DFT results

- Zr3O3N2 in Cmcm, No. 63: r2SCAN with HSE06 band edges p type limit above valence band 2.46 eV, n type limit below conduction band 1.54 eV
- double perovskite Sr2DyNbO6: r2SCAN with HSE06 band edges (remark: only lower bounds) p type limit above valence band 1.78 eV, n type limit below conduction band 0.01 eV
- Lu4Hf3O12 in P-1, No. 2: r2SCAN with HSE06 band edges p type limit above valence band 1.88 eV, n type limit below conduction band 1.28 eV